We ran DFT-r2SCAN on tetragonal uranium rhodium carbide U2RhC2 (space group I4/mmm) and found that its A({001})/A_total from the Wulff construction is 13 %.